- Si-N bond breaking by acid hydrolysis (H3O⁺, aqueous) in the SiF3-N(CH3)SiH3 cluster model of SiCN, 3 further explicit waters, etchant at 1 mol/L, associative path: r2SCAN-D4/SMD//B3LYP-D4 (remark: this method missed its lab check; no saddle was found, so a constrained structure stands in for it) relative Gibbs energy of TS1 (Si-O formation, 25 °C, separated reactants taken as zero) 56.7 kJ/mol, Gibbs free energy change at 25 °C on going from the separated reactants to transition state 4 (breaking of the Si-N bond) 17.5 kJ/mol
- cleavage of the Ge–Si bond by aqueous HF2⁻ in the Ge(SiH3)(OH)F-SiH3 cluster model of SiGe, 3 further explicit waters, etchant at 1 mol/L, associative path: ωB97M-V/SMD//B3LYP-D4 (remark: this method missed its lab check; no saddle was found, so a constrained structure stands in for it) Gibbs free energy of the first transition state (Ge-F bond formation and 2 H transfers) relative to the separated reactants at 25 °C 38.5 kJ/mol
- the aqueous oxidation of the Si-C bond of Si(OSiH3)2(OH)-CH3 (a cluster model of a low-k organosilicate) by H2O2, 3 further explicit waters, etchant at 1 mol/L, multistep oxidation: ωB97M-V/C-PCM//B3LYP-D4 (remark: this method missed its lab check; in ωB97M-V/SMD it lies below a neighboring minimum, so is no barrier from that side) Gibbs free energy of the first transition state (Si-O bond formation and 2 H transfers) relative to the separated reactants at 25 °C 101.1 kJ/mol
- HF2⁻-induced Ge–Ge cleavage of Ge(OH)F2-GeH3 in water (cluster model for Ge), 3 further explicit waters, etchant at 1 mol/L, associative path: LC-ωPBE-D3(BJ)/SMD//B3LYP-D4 (remark: this method missed its lab check; no saddle was found, so a constrained structure stands in for it) relative Gibbs energy of TS1 (Ge-F formation, 25 °C, separated reactants taken as zero) 29.3 kJ/mol
- aqueous oxidation of the Ge-Ge bond of Ge(OGeH3)2(GeH3)-GeH3 (a cluster model of germanium under its native oxide) by H2O2, 3 further explicit waters, etchant at 1 mol/L, multistep oxidation: ωB97M-V/SMD//B3LYP-D4 (remark: this method missed its lab check; in ωB97M-V/SMD it lies below a neighboring minimum, so is no barrier from that side) Gibbs free energy of the first transition state (Ge-O bond formation and 2 H transfers) relative to the separated reactants at 25 °C 86.5 kJ/mol
- aqueous cleavage of the Si-C bond of SiF3-CH2Cl (a cluster model of a low-k film, as made or after a plasma) by OH⁻, 3 further explicit waters, etchant at 1 mol/L, associative path: PBE0-D3(BJ)/SMD//B3LYP-D4 (remark: this method missed its lab check; no saddle was found, so a constrained structure stands in for it; in ωB97M-V/SMD it lies below a neighboring minimum, so is no barrier from that side) ΔG at 25 °C from the separated reactants to the first transition state (Si–O bond formation with hydrogen transfer) 31.6 kJ/mol
- cleavage of the Ge–O bond by aqueous F⁻ in the Ge(SiH3)3-OH cluster model of SiGe, 3 further explicit waters, etchant at 1 mol/L, associative path: PBE0-D3(BJ)/SMD//B3LYP-D4 (remark: this method missed its lab check; no saddle was found, so a constrained structure stands in for it) relative Gibbs energy of TS1 (Ge-F formation, 25 °C, separated reactants taken as zero) 66.3 kJ/mol
- H3O⁺-assisted hydrolysis of Si(CH3)(OH)2–OH (a cluster mimicking low-k organosilica) at the Si–O bond in water, 3 further explicit waters, etchant at 1 mol/L, associative path: LC-ωPBE-D3(BJ)/SMD//B3LYP-D4 (remark: this method missed its lab check; in ωB97M-V/SMD it lies below a neighboring minimum, so is no barrier from that side; probably too high, as the hydronium must stay beside the bond) ΔG at 25 °C from the separated reactants to the first transition state (Si–O bond formation with hydrogen transfer) 74.7 kJ/mol, ΔG_TS2 (Si-O breaking + H transfer, T = 25 °C, relative to the free reactants) 71.8 kJ/mol
- attack of aqueous HF2⁻ on the SiGe cluster model SiH2(OH)-Si(SiH3)2GeH3 with cleavage of the Si–Si bond, 3 further explicit waters, etchant at 1 mol/L, associative path: PBE0-D3(BJ)/SMD//B3LYP-D4 (remark: this method missed its lab check; no saddle was found, so a constrained structure stands in for it) relative Gibbs energy of TS1 (Si-F formation, 25 °C, separated reactants taken as zero) 59.3 kJ/mol, relative Gibbs energy of TS2 (Si-Si cleavage, 25 °C, separated reactants = 0) 38.9 kJ/mol
- cleavage of the Si–O bond by aqueous HF2⁻ in the SiF3-OSiH3 cluster model of SiO2, 1 further explicit water, etchant at 1 mol/L, associative path: PBE0-D3(BJ)/SMD//B3LYP-D4 (remark: this method missed its lab check; no saddle was found, so a constrained structure stands in for it; with so few waters the separated reactants lie too high, so the etchant seems too reactive) ΔG at 25 °C from the separated reactants to the first transition state (Si–F bond formation with hydrogen transfer) 31.2 kJ/mol
- acid-assisted hydrolytic rupture of the Si–Br bond in Si(SiH3)3–Br (a cluster mimicking halogen-etched silicon) by the H3O⁺ ion in aqueous media, 2 further explicit waters, etchant at 1 mol/L, associative path: LC-ωPBE-D3(BJ)/SMD//B3LYP-D4 (remark: this method missed its lab check; in ωB97M-V/SMD it lies below a neighboring minimum, so is no barrier from that side; probably too high, as the hydronium must stay beside the bond) relative Gibbs energy of TS1 (Si-O formation, 25 °C, separated reactants taken as zero) 49.8 kJ/mol
- Si-C bond cleavage of the SiF3-CH2OH cluster by F⁻ in aqueous solution (pristine or plasma-exposed low-k film model), 3 further explicit waters, etchant at 1 mol/L, associative path: r2SCAN-D4/SMD//B3LYP-D4 (remark: this method missed its lab check; no saddle was found, so a constrained structure stands in for it) relative Gibbs energy of TS1 (Si-F formation, 25 °C, separated reactants taken as zero) 20.1 kJ/mol
- the aqueous cleavage of the Si-C bond of SiF3-CH2CH2SiH3 (a cluster model of SiC or SiCO) by OH⁻, 3 further explicit waters, etchant at 1 mol/L, associative path: ωB97M-V/SMD//B3LYP-D4 (remark: this method missed its lab check; no saddle was found, so a constrained structure stands in for it) ΔG at 25 °C from the separated reactants to the first transition state (Si–O bond formation with hydrogen transfer) 35.6 kJ/mol
- cleavage of B-O in BF2-OSi(OH)3 (cluster model for borosilicate glass) by HF alongside H3PO4, in water, 3 further explicit waters, etchant at 1 mol/L, its parts already together, associative path: PBE0-D3(BJ)/SMD//B3LYP-D4 (remark: this method missed its lab check; in ωB97M-V/SMD it lies below a neighboring minimum, so is no barrier from that side) Gibbs free energy of the first transition state (B-F bond formation and 2 H transfers) relative to the separated reactants at 25 °C 15.0 kJ/mol, relative free energy of the second transition structure (H transfer) at 25 °C, with the sum of the isolated reactants set to zero -31.2 kJ/mol
- aqueous cleavage of the In-O bond of In(OH)2(H2O)-OGa(OH)2(H2O) (a cluster model of an oxide of In, Ga, Zn or Sn, such as IGZO or ITO) by F⁻, 3 further explicit waters, etchant at 1 mol/L, a path on which the metal first binds the new group: PBE0-D3(BJ)/SMD//B3LYP-D4 (remark: this method missed its lab check; includes the metal's uptake of water; the metal may hold too few waters; forms with a further bridge, which can be much lower, were left out) relative Gibbs energy of TS1 (In-F formation, 25 °C, separated reactants taken as zero) -1.8 kJ/mol, relative free energy of the product complex (PC) at 25 °C, with the sum of the isolated reactants set to zero -18.2 kJ/mol
- the aqueous cleavage of the Si-N bond of Si(NHSiH3)2F-NHSiH3 (a cluster model of silicon nitride) by water (helped by H2SO4), 3 further explicit waters, etchant at 1 mol/L, its parts already together, associative path: LC-ωPBE-D3(BJ)/SMD//B3LYP-D4 (remark: this method missed its lab check; no saddle was found, so a constrained structure stands in for it) relative Gibbs energy of TS1 (Si-O formation, 25 °C, separated reactants taken as zero) 29.1 kJ/mol